formula & symmetry & case & theory & remark & magnetic moment per atom [μB per atom] \\
\hline
(1 0 0) La2 Mn2 O3 Se2 surface & I4/mmm & 4.0 Å slab & r2SCAN meta-GGA & not the ground state & 1.1 \\
Co1 Mn1 Ni8 Pd2 & P-1 & - & DFT-LDA & - & 0.9 \\